Simulation summary

Formula  Symmetry  Case  Functional  Remark  Result
TiN  #225  C at a vacancy trap on the N sublattice, C at a site neighboring 6 Ti  RPBE on rescaled r2SCAN geometries  not checked against measurements  binding energy of interstitial C to the vacancy (positive if they attract, without zero-point energy) 6.34 eV; binding energy of interstitial C to the vacancy (positive if they attract, with zero-point energy from r2SCAN) 6.35 eV
amorphous In-Ga-Zn oxide (In:Ga:Zn = 1:4:1)  -  Ga atom (bonded to 4 O at 1.82 to 1.88 Å) (the 2nd highest in coupling of 3 such), defect-free, quenched sample 3  r2SCAN with semicore states  such values missed their lab check; a learned potential made the glass  quadrupole coupling C_Q of ⁷¹Ga 21.3 MHz
monoclinic ZrO2  P21/c  Cl on O's site next to Hf on Zr's site, charge 0, spin 1/2, on the O site with 3 Zr at a mean 2.09 Å, about C1 symmetry, nucleus: Zr with 6 O at 2.10 to 2.27 Å and 1 Cl at 2.44 Å, with the most spin  PBEsol on HSE06 geometries  hardly checked against measurements for such a metal; the orbital term is left out, and may be large; the isotropic part lacks core polarization  axial ⁹¹Zr hyperfine coupling b (A∥ = a + 2b) -8.84 MHz
hydroxylated MgO(111), with 13.1 bridging OH per nm²  -  C atom (bonded to 2 F, and to O of the surface) of intact adsorbed CF2, coverage 1.09 per nm²  r2SCAN on r2SCAN+rVV10 geometries  at best metastable, as a reacted form is lower  Bader charge of C (ground state) 1.19 e; Bader charge of C (with the core hole, counting its charge) 0.74 e; adsorbate's gain of Bader electrons with the core hole (which overstates the charge transfer) 0.63
reaction CNH* → NH* + C* on Al/Cu-terminated η2-CuAl(001) (axes b < c < a)  -  -  optB88-vdW//rev-vdW-DF2  the same calculation in rev-vdW-DF2 missed its lab check; the surface itself rearranges  activation barrier from the adsorbed reactant 1.08 eV
a-InGaZnO (In:Ga:Zn = 2:1:3)  -  Ga atom (bonded to 4 O; 3.21 Å from the defect) at an O vacancy (charge +2; the missing O was bonded to 1 Ga and 3 Zn; nearest metals Zn at 2.2 Å, Ga at 2.2 Å, Zn at 2.2 Å, Zn at 2.6 Å and Ga at 3.2 Å)  LAK on r2SCAN geometries  such values missed their lab check; a learned potential made the glass; includes a lasting rearrangement of the glass; the sign means little, as η is near 1  quadrupole coupling C_Q of ⁷¹Ga -8.9 MHz
hexagonal La2O3  P-3m1  Cr on La's site, charge +1, spin 1, about C3v symmetry  r2SCAN on HSE06 geometries  -  net spin on all the Cr atoms 1.84 electrons; net spin on all the La atoms 0.02 electrons; net spin on all the O atoms 0.14 electrons
amorphous SiO₂ film with Ru(0001) top and bottom electrodes and 1.1 × 10¹⁴ cm⁻² of extra oxygen  -  Si on Ru's site (in the electrode's outer plane; nearest its centre are Si at 0.0 Å, Ru at 2.5 Å and Ru at 2.5 Å) in a stack  PBEsol on r2SCAN geometries  atoms' shifts narrowly missed their lab check; one small model of the interface  initial-state Ru 3d binding-energy shift caused by the defect (one atom 2.5 Å from the defect's centre, the lower in value of 2 sorts there) -0.25 eV; initial-state Ru 3d binding-energy shift caused by the defect (one atom 2.5 Å from the defect's centre, the higher in value of 2 sorts there) -0.16 eV; initial-state Ru 3d binding-energy shift caused by the defect (one atom 2.6 Å from the defect's centre, the 3rd highest in value of 3 sorts there) -0.21 eV; initial-state Ru 3d binding-energy shift caused by the defect (one atom 2.6 Å from the defect's centre, the 2nd highest in value of 3 sorts there) -0.10 eV; initial-state Ru 3d binding-energy shift caused by the defect (one atom 2.6 Å from the defect's centre, the highest in value of 3 sorts there) -0.04 eV; initial-state Ru 3d binding-energy shift caused by the defect (one atom 2.7 Å from the defect's centre) -0.04 eV
amorphous Ga-Zn oxide (Ga:Zn = 1:1)  -  O atom (bonded to 1 Ga and 2 Zn; 2.97 Å from the defect) at interstitial H (charge -1; as H on metal; nearest metals Zn at 1.7 Å, Zn at 1.7 Å, Ga at 2.6 Å, Ga at 3.0 Å and Zn at 3.4 Å)  r2SCAN  not checked against measurements; a learned potential made the glass; the structure isn't a minimum in HSE06; usually not the lowest form at this charge; without the cell's charged background, about 0.2 eV higher per unit of positive charge; with the core hole its sign may differ  initial-state O 1s binding-energy shift (relative to its element's mean in the defect-free film) -0.10 eV; initial-state O 1s binding-energy shift (relative to the same atom without the defect) -0.09 eV
a-InGaZnO (In:Ga:Zn = 2:3:1)  -  O atom (bonded to 1 In, 1 Ga and 1 Zn; 2.85 Å from the defect) at an O vacancy (charge +2; the missing O was bonded to 2 Ga and 1 Zn; nearest metals Zn at 2.2 Å, In at 2.5 Å, Ga at 2.7 Å, Ga at 3.0 Å and Zn at 3.2 Å)  r2SCAN  not checked against measurements; a learned potential made the glass; without the cell's charged background, about 0.2 eV higher per unit of positive charge; with the core hole its sign may differ  initial-state O 1s binding-energy shift (relative to its element's mean in the defect-free film) -0.21 eV; initial-state O 1s binding-energy shift (relative to the same atom without the defect) -0.09 eV
anatase TiO₂:C (1 C_Ti per 16 f.u.)  -  stress-free, space group P1, the ideal anatase cell's axes a ≤ b  PBEsol  not checked against measurements  lattice constant a 3.766 Å; lattice constant b 3.795 Å; lattice constant c 9.522 Å; volume per formula unit 34.01 Å³; largest deviation of a cell angle from 90° 0.8 degrees
β-Ga2O3  C2/m  N on O's site next to Zn on Ga's site, charge +2, spin 1, on the Ga site with 4 O at a mean 1.84 Å and the O site with 3 Ga at a mean 1.91 Å, about C1 symmetry, nucleus: Ga with 5 O at 1.89 to 2.04 Å, 2.44 Å from the atom with the most spin  DD-PBE0 on HSE06 geometries  the ground state is unsure  quadrupole coupling eQVzz/h of ⁶⁹Ga 24.3 MHz; net spin on the atom (in its Voronoi cell) 0.018 electrons